When Al substituting for Ge (Al_Ge) in orthorhombic GeSnO4 (space group Cmmm, orthorhombic) (1 in 4) is calculated with PBEsol (remark: doubtful), the substitution energy is -1.7 eV.
When the (110) surface of NbVO4 (space group I41md) (7.0 Å film) is calculated with PBEsol, the net magnetic moment is 0.2 μB/atom.
When the (100) surface of CrB-type SrSi (space group Cmcm) (9.6 Å film) is calculated with PBE+D3, the work function is 3.2 eV.
We ran PBEsol on Si substituting for Al in InGaAlAs3 (space group P3m1) (25% Si) and found that its lattice constant a is 4.126 Å, its lattice constant c is 10.04 Å, its mean distance from the doped site to its 4 nearest neighbours is 2.446 Å and its change in volume per atom is 0.422 %.